Simulation summary

hybrid DFT (HSE06) gives La3ScO6 [R-3] a computed band gap of 5.6 eV.